Compound	Space group	Case	Theory	Remark	Result	measured
PbHfBa2O6	#123	-	r2SCAN	-	heat of formation -2.84 eV/atom	-
Al2NP	#156	biaxially strained by +2.4% in the (0001) plane	PBEsol	without LO-TO splitting	maximum zone-center phonon frequency (no LO-TO splitting) 643 cm-1	-
Zn3Hf	#221	-	PET-OMAD-S (machine-learned potential)	-	Voigt–Reuss–Hill shear modulus 51.07 GPa; E_VRH 124.8 GPa; single-crystal elastic constant C11 112.7 GPa; single-crystal elastic constant C12 55.80 GPa; single-crystal elastic constant C44 75.53 GPa; Poisson's ratio νH in the Hill approximation 0.222	-
ScYLa2O6	#38	-	PBEsol	-	average volume per atom 14.7 Å3/atom	-
SiO2	P6222	+4.5% uniaxial strain along [1-100]	PBEsol	-	cell parameter a 5.274 angstrom; cell parameter along the c axis 5.449 angstrom; volumetric mass density 2.339 g/cm3; average nearest-neighbor distance 1.630 angstrom; shortest center-to-vertex distance in the Si coordination polyhedron 1.624 angstrom; distance from silicon to the furthest atom in its first coordination sphere 1.635 angstrom	unstrained SiO2 (high quartz, P6222): a = 4.999, c = 5.457 Å (high-temperature form); unstrained SiO2 (β-quartz, P6222): density 2.533 g/cm³
ZrSe2	#29	-	rVV10	-	K0 73 GPa	-
CoLiO2	#123	-	PBE	-	net magnetization 0.64 Bohr magnetons per atom	-
SnCdCu2O4	#12	biaxially strained by -1.5% in the (001) plane	HSEsol	-	computed smallest valence-to-conduction band gap at the same k-point 1.895 eV	-
C54-TiSi2	-	biaxially strained by -2% in the (001) plane	PET-OMat-S (machine-learned potential)	-	E(ε) − E(0) 11.12 meV/atom; average in-plane stress (tensile positive) -6.526 GPa	-
ordered Hf0.5Ti0.5O2	#113	under +2.25% shear between [100] and [001]	PBE	-	average nearest-neighbor distance 1.984 angstrom; shortest center-to-vertex distance in the Ti coordination polyhedron 1.943 angstrom; distance from titanium to the furthest atom in its first coordination sphere 2.036 angstrom	-
AlTi3N4	#221	-	rSCAN	-	computed bandgap 0.00 eV	-
AlGaIn4P6	#8	-	PBEsol	-	average volume per atom 23.5 Å3/atom	-